DFT results

formula & space group & case & functional & remark & result \\
\hline
Al4B2N4AsP & Cm & - & GGA-PBEsol & - & formation enthalpy -0.81 eV/atom \\
SrMnWO6 & P312 & - & r2SCAN+rVV10 & - & magnetization M 0.33 μB/atom \\
Ag2AlH5 & P4/mmm & on the lattice of Na2AlH5 & GGA-PBEsol & - & density of electronic states g(E) within roughly 0.2 eV on either side of the Fermi level 0.072 states/eV per atom \\
Ti2HfC & P6_3/mmc & - & HSE & - & calculated bandgap 0.00 eV \\
Cu2HgGeSe3Te & Cm & +3.6% uniaxial strain along [010] & SCAN+rVV10 & - & density of electronic states g(E) within roughly 0.2 eV on either side of the Fermi level 0.083 states/eV per atom \\
MnMoFe2As4 & Pm & - & PET-OMat-S (machine-learned potential) & - & cell volume per atom 14.8 Å³ per atom \\
RuSe4 & C2/m & - & SCAN & - & density of electronic states g(E) within roughly 0.2 eV on either side of the Fermi level 0.265 states/eV per atom \\
VS3 & Cmcm & - & vdW-DF-C09 & not the ground state; doubtful: a missing or small moment may come from starting with too little spin, or none & calculated bandgap 0.00 eV \\